First-principles data

Compound	Space group	Functional	Atomic volume [Å^3/atom]
In2GaPAs2	Cm	DFT (PBEsol)	25.4
Ca3In2Al	P4/mmm	PET-MAD-S 1.6 (machine-learned potential)	27.4